Calculated properties

2H-aluminium nitride, complex of an O-on-N substitution and a Ti-on-Al substitution, charge -1, spin 3/2, about C1 symmetry, nucleus: Al with 4 N at 1.85 to 1.90 Å, 5.23 Å from the atom with the most spin; HSE; quadrupole coupling eQVzz/h of ²⁷Al: 2.51 MHz; field-gradient asymmetry η: 0.87; net spin on the atom (in its Voronoi cell): 0.015 electrons; net s spin on the atom (in its PAW sphere): 0.005 electrons; net p spin on the atom (in its PAW sphere): 0.005 electrons; net d spin on the atom (in its PAW sphere): 0.002 electrons
uncoated NiAl(110) substrate, ordered monolayer of the alkyne C14H26 (R-C≡CH → RCC* + ½ H2, R = dodecyl), 4.33 molecules per nm², 1 per cell; optB88-vdW on rev-vdW-DF2 geometries (remark: this kind of calculation missed its lab check; such changes were mostly too negative; noisy by about 0.05 eV); change in work function on coating: -1.34 eV
hafnium dioxide in Pca21, No. 29, La-on-Hf substitution, charge 0, spin 1/2, about C1 symmetry, nucleus: O with 3 Hf at 2.11 to 2.24 Å and 1 La at 2.43 Å, 4.66 Å from the atom with the most spin; HSE (remark: a lower, rearranged state exists; the electron may be partly the host's own); net p spin on the atom (in its PAW sphere): 0.015 electrons
bixbyite-structure In2O3(111) fluorinated to 3.4 F per nm², reaction In(dmae)2* + F* + Hdmae(g) → In(dmae)3* + HF(g) (dmae = 2-dimethylaminoethoxide) at a top In atom (originally bonded to 3 O and 3 F), 1.78 nm² cell; r2SCAN+rVV10 (remark: not checked against measurements; a state may be metastable; crowded by its periodic images); reaction energy of the ligand's uptake: 0.05 eV
TiN(111), with a full layer of NH in the places of the next N, C atom (in C7H13N2Ti; bonded to 3 H and N; one of 2 alike) of the adsorbed product of the step N-Ti(C5H5)(NMe2)2* + NH3 → N-Ti(C5H5)(NH2)(NMe2)* + HNMe2 (earlier: TiCp(NMe2)3 binds at N-H and loses NMe2 as HNMe2), coverage 1.08 per nm²; PBEsol ΔSCF on r2SCAN+rVV10 geometries (remark: its lab check passed, but had no case like this; an idealized termination; the product may have lower forms; the hole is probably overscreened in this small cell); core-level C 1s binding energy (from the Fermi level, calibrated to one measured line): 286.34 eV
AlH3(N(CH3)3) adsorbed on Al-terminated γ-TiAl(110) precovered with 8.8 Cl per nm², 1.37 nm² cell; optB88-vdW//rev-vdW-DF2 (remark: the same calculation in rev-vdW-DF2 missed its lab check on clean surfaces; the surface itself rearranges; the layer rearranges into a lower form than its reference; an adsorbed state may be short-lived; it may split as it lands; the layer has a lower arrangement that the search missed; the search may have missed a lower arrangement of the layer; may include a further rebuilding of the surface; the layer is metastable); adsorption energy (negative if bound): -2.07 eV
layered hexagonal (held flat) AlN with Zn on 16.7% of the cation sites and Hf on 16.7% of the cation sites, clamped to the wurtzite phase's (0001) plane at -3% biaxial strain, one quasi-random Al32Zn8Hf8N48 cell; HSE06 on r2SCAN+rVV10 geometries (remark: not checked against measurements); energy relative to the wurtzite film: 520.4 meV per formula unit
molybdenum mononitride in Pnma, No. 62, K diffusion via vacancies, on Mo's site, paired with a vacancy of Mo, axes b < c < a; optB86b-vdW on r2SCAN geometries (remark: not checked against measurements; the perfect host can distort, which makes this less sure; a structure wasn't relaxed in its final electronic state; activation energies built on it missed their lab check); migration barrier (along [010]): 3.03 eV; upper bound on the migration barrier (within the (100) plane): 3.28 eV; upper bound on the migration barrier (in all three dimensions): 3.71 eV; top of the highest hop in which the guest moves (above the lowest guest-vacancy pair): 0.12 eV
amorphous In-Ga-Zn oxide (In:Ga:Zn = 2:1:1), Ga atom (bonded to 4 O; to 5 O without the defect; 3.07 Å from the defect) at an O vacancy holding two H (charge 0; as two H on metals; the missing O was bonded to 1 In, 2 Ga and 1 Zn; nearest metals Ga at 1.7 Å, Zn at 1.8 Å, In at 2.2 Å, Ga at 3.1 Å and In at 3.7 Å); r²SCAN (remark: not checked against measurements; a learned potential made the glass; with the core hole its sign may differ); initial-state Ga 1s binding-energy shift (relative to its element's mean in the defect-free film): -0.18 eV; initial-state Ga 1s binding-energy shift (relative to the same atom without the defect): -0.50 eV
initially bare rutile GeO2(110), after adsorbing 2.8 HCl per nm², removal of one surface atom as H2O(g), 1.07 nm² cell; rev-vdW-DF2//r2SCAN+rVV10 (remark: not checked against measurements; an upper bound; sensitive to the slab's thickness); removal energy (at the easiest site found, with any ligands taken from the surface): 2.98 eV
second intermediate in the aqueous cleavage of the Mo-N bond of MoO2(OH)-NHMoO2OH (a cluster model of the oxidised surface of a nitride of Mo) by H2O2 (keeping its O-O bond), 3 further explicit waters, etchant at 1 mol/L, a path on which the metal first binds the new group; at this point: with the bond whole and a new group other than water on the metal; B3LYP-D4/C-PCM; Mo-N distance (bond to the leaving group): 2.200 Å
F-covered GaN(0001) having three F atoms for each four uppermost Ga, reaction Ga(OCH3)* + F* + CH3OH(g) → Ga(OCH3)2* + HF(g) at a top Ga atom (originally bonded to 3 N and 3 F), 1.40 nm² cell; r2SCAN+rVV10 (remark: not checked against measurements; the polar slab has an unscreened field); reaction energy of the ligand's uptake: -0.16 eV
CH3OH* → CH2OH* + H* on Ir(111) already carrying 7.8 × 10¹⁴ CO/cm², 1.03 nm² cell; optB88-vdW//rev-vdW-DF2 (remark: the same calculation in rev-vdW-DF2 missed its lab check on clean surfaces' barriers; the layer rearranges into a higher form than its reference, and a lower one may exist); activation barrier from the adsorbed reactant: 1.13 eV; reverse activation barrier from the separately adsorbed products: 1.02 eV; energy of the transition state relative to the gas-phase reactant: 0.67 eV; energy of the transition state less that on the clean surface, both relative to the gas: 0.58 eV
m-zirconium oxide, complex of a N-on-O substitution and a Sc-on-Zr substitution, charge +1, spin 1/2, on the O site with 3 Zr at a mean 2.09 Å, about C1 symmetry, nucleus: O with 1 N at 1.38 Å, 1 Sc at 2.27 Å and 2 Zr at 2.28 Å, 1.38 Å from the atom with the most spin; HSE; principal ¹⁷O hyperfine value (smallest in size): 8.04 MHz; principal ¹⁷O hyperfine value (middle in size): 11.6 MHz; principal ¹⁷O hyperfine value (largest in size): -55.9 MHz; core-polarization part of the isotropic ¹⁷O hyperfine coupling: 16.1 MHz
zinc-blende Si0.5Ge0.5 in F-43m, No. 216, Fe-on-Si substitution, an ordered alloy, charge 0, spin 2, about C3v symmetry, nucleus: Si with 4 Ge at 2.39 to 2.40 Å, 7.86 Å from the atom with the most spin, mean of 6 alike; r2SCAN on HSE06 geometries (remark: a mean over unlike nuclei or directions); net spin on the atom (in its Voronoi cell): 0.009 electrons
aqueous-phase hydrolysis of the Si-O linkage by H3O⁺ in the Si(OH)2F-OSi(OH)3 cluster representing SiO2, 2 further explicit waters, etchant at 1 mol/L, associative path; ωB97M-V/C-PCM//B3LYP-D4 (remark: this method missed its lab check; probably too high, as the hydronium must stay beside the bond); Gibbs energy of the reactant complex relative to the separated reactants (25 °C): 23.3 kJ/mol; Gibbs energy of the first transition state relative to the separated reactants (Si-O forms, 25 °C): 60.3 kJ/mol; Gibbs energy of the first intermediate relative to the separated reactants (adduct, 25 °C): 56.6 kJ/mol; Gibbs energy of the second transition state relative to the separated reactants (H transfer, 25 °C): 88.2 kJ/mol; Gibbs energy of the second intermediate relative to the separated reactants (adduct, 25 °C): 79.0 kJ/mol; Gibbs energy of the product complex relative to the separated reactants (25 °C): 50.8 kJ/mol
amorphous InGaZnO4 surface with 6.9 OH groups per nm², band of the Si-H stretch of SiH2 bonded to two O (2 modes per cell) at the reacting site after the step O-SiH2(NHtBu)* + H2O → O-SiH2(OH)* + tBuNH2 (earlier: SiH2(NHtBu)2 binds at O-H and loses NHtBu as tBuNH2), 1.2 nm² cell; rev-vdW-DF2 (remark: such values missed their lab check in r2SCAN+rVV10; one small patch, and a learned potential made the glass; the product may have lower forms); harmonic wavenumber (intensity-weighted mean): 2158 cm-1
HfO2:Nd (Pca2₁, 6.25% cation-site substitution, 1.56% of O sites vacant for charge balance), (001) film at 0% biaxial strain, one quasi-random Hf30Nd2O63 cell, single domain, axis 1 the long one and 3 along the polarization as counted from fluorite; r²SCAN (remark: not checked against measurements); elastic constant C44: 90 GPa; elastic constant C55: 79 GPa; elastic constant C66: 117 GPa
bare Pd(111), surface Pd atom (bonded to 9 Pd, and to C of the adsorbate; 0.2 Å above the adsorbate-free surface's top heavy atom; one of 5 alike) beside reacted Mo(CO)6 (split into C5MoO5 (on Pd) and CO (on Pd)), coverage 0.95 per nm²; r2SCAN on r2SCAN+rVV10 geometries (remark: other products may be lower); Bader charge of Pd (ground state): -0.01 e; Bader charge of Pd (with the core hole, counting its charge): 0.19 e; range of the initial-state Pd 3d5/2 shifts over the like atoms (highest less lowest): 0.18 eV
amorphous Si36F8O68 representing fluorosilicate glass (SiOF) with 7 at.% F, reaction Si-O + H2S → Si-SH + H-O of one molecule with one Si-O bond, at one 1.61 Å bond picked as typical, with the attacked Si bonded to 4 O, and the leaving O to 2 Si at an angle of 168° to the bond; rev-vdW-DF2 on r2SCAN+rVV10 geometries (remark: barely checked against measurements; the glass is a bond-switching model; probably about 0.2 eV too low, to judge by coupled cluster on molecules); transition-state energy (relative to the free gas and the empty glass): 2.06 eV; activation barrier (from the molecule's lowest state beside the bond): 1.81 eV
ethylcyclopentadiene dehydrogenation (EtCpH* → EtCp* + H*) on Rh(100), EtCpH: 1-ethylcyclopentadiene; rev-vdW-DF2; C-H distance in the transition state (breaking bond): 1.33 Å; magnitude of the transition state's imaginary frequency (rigid slab): 444 cm-1; net Bader charge on the adsorbate in the transition state: -0.16 e; zero-point correction to the forward barrier: -0.11 eV
rutile stannic oxide in P42/mnm, No. 136, Ag-on-Sn substitution, net spin 1 μB at charge 0 and 2 μB at charge -1; HISS + one-dimensional multiphonon theory with HSE06 coupling (remark: from an extrapolated curve; other routes probably dominate; such values missed their lab check badly, and real capture can be far faster); direct multiphonon capture cross-section at 300 K (hole capture at charge -1): 2.2e-20 cm²
PtSSe (Se-Pt-S from the bottom) on SnS2 bilayer midway between AbC AcB and AbC BaC stacking, sites lettered from the bottom, anions in capitals, strained to a common lattice; HSE06-D3(BJ) on r2SCAN+rVV10 geometries (remark: not checked against measurements); electrostatic potential step (vacuum above minus below): -818.4 mV
gaseous YFCl2, name: dichlorofluoroyttrium; G0W0@ωB97X-D3(BJ)//ωB97X-D3(BJ) (remark: not checked against measurements); binding energy of occupied level 7 (counted from the highest, with levels of like energy grouped): 32.9 eV; binding energy of occupied level 8 (counted from the highest, with levels of like energy grouped): 34.3 eV; binding energy of occupied level 9 (counted from the highest, with levels of like energy grouped): 36.6 eV
amorphous ternary oxide containing indium and gallium in a mole ratio of 1 to 5, Ga atom (bonded to 6 O at 1.89 to 2.17 Å), defect-free, quenched sample 3; LAK on r2SCAN geometries (remark: such values missed their lab check; a learned potential made the glass); quadrupole coupling C_Q of ⁷¹Ga: -17.6 MHz
ordered Ga0.125Al0.875N in Cm, No. 8, B-on-Ga substitution, an ordered alloy, with the pure elements as reservoirs; HSE (remark: not checked against measurements); formation energy with Fermi level at valence band top (charge +1): 0.05 eV
bulk AgCl crystal in Fm-3m, etch reaction AgCl(s) + C2H6(g) → Ag(C2H5)(g) + HCl(g); RPBE//r2SCAN+rVV10 (remark: only r2SCAN+rVV10 has a lab check's verdict); overall reaction energy per atom removed: 2.45 eV
Si vacancy near the interface between SiO2 and relaxed Si0.5Ge0.5(001), 0.8 Å into the Si0.5Ge0.5 from interface 2, at a site bonded to 1 Ge + 2 O + 1 Si; HISS (remark: one site in one model; shallow levels aren't counted; the defect moves or rebonds away from this site; includes a wider rearrangement of the stack); stable charge with the Fermi level at the VBM of Si0.5Ge0.5: 1 e; stable charge with the Fermi level at the CBM of Si0.5Ge0.5: -2 e
niobium mononitride in P-6m2, No. 187, F interstitial defect, most stable site, F next to 3 Nb and 6 N; r²SCAN; shortest F-Nb distance: 1.94 Å; shortest F-N distance: 2.35 Å; distance of F from the nearest ideal Nb site: 1.72 Å
pristine rutile TiO2(110), surface Ti atom (bonded to 5 O, and to O of the adsorbate; 1.3 Å below the adsorbate-free surface's top heavy atom; one of 2 alike) beside reacted hexafluoroacetylacetone (enol) (split into C5HF6O2 (on Ti) and H (on O)), coverage 0.87 per nm²; r2SCAN ΔSCF on r2SCAN+rVV10 geometries (remark: its lab check passed, but had no case like this; other products may be lower; less sure for a transition metal in a compound); initial-state part of the Ti 2p3/2 shift (relative to the substrate's own line): 0.24 eV
cubic yttrium(III) oxide in Ia-3, No. 206, complex of a Si-on-Y substitution and a Zr-on-Y substitution, charge +1, spin 1/2, on the Y site with 6 O at a mean 2.28 Å and the Y site with 6 O at a mean 2.28 Å, about C1 symmetry, nucleus: O with 1 Si at 1.66 Å, 2 Y at 2.49 to 2.66 Å and 1 Zr at 2.76 Å, 2.76 Å from the atom with the most spin; HSE (remark: this charge is never the stable one); principal ¹⁷O hyperfine value (smallest in size): -36.6 MHz; principal ¹⁷O hyperfine value (middle in size): -37.2 MHz; principal ¹⁷O hyperfine value (largest in size): -43.6 MHz; core-polarization part of the isotropic ¹⁷O hyperfine coupling: 0.85 MHz
reaction Hf(MeCp)(NH)* → Hf(MeCp)* + NH* on Hf/N-terminated HfN(100); optB88-vdW//rev-vdW-DF2 (remark: this method puts whole depositions too far uphill); reaction energy (each species adsorbed separately): 1.99 eV